Simulation summary

At the PBEsol on HSE06 geometries level, the complex formed by a phosphorus-on-silicon substitution and a silicon-site vacancy in 4H-silicon carbide (4H polytype, charge -1, spin 1, on the hexagonal site of Si and the quasi-cubic site of Si, about Cs symmetry, nucleus: C with 3 Si at 1.82 Å, 3.32 Å from the atom with the most spin) shows an A_iso(¹³C) of 48.3 MHz, a b(¹³C) (where A∥ = a + 2b) of 16.8 MHz and a spin-up minus spin-down electron count in the atom's Voronoi cell of 0.398 electrons.